α-cristobalite SiO2(101) with 4.9 single silanols per nm², reaction O-Cu(dmap)* + H2 → O-CuH* + Hdmap (co-reactant's ligand exchange; following O-H* + Cu(dmap)2 → O-Cu(dmap)* + Hdmap; the grafted Cu is bonded to one O and one OH of the surface; dmap = 1-dimethylamino-2-propoxo), 1.63 nm² cell by RPBE//r2SCAN+rVV10 (remark: not checked against measurements; the reference surface relaxed to a lower form) -> E_ads before reaction (negative = bound) 0.03 eV, reaction energy ΔE, separated reactants → separated products 0.85 eV, E(adsorbed products) − E(separated reactants), before desorption 0.53 eV, energy cost of desorbing the gaseous product from the surface 0.32 eV